DFT results

crystal, space group, functional, direct absorption coefficient at 589 nm [per μm], ideal solar cell efficiency for a 0.5 μm thick absorber with direct absorption only [%]
triclinic C36H34O4, #2, r2SCAN+rVV10 shifted to the HSE06 gap, 0.00, 16.8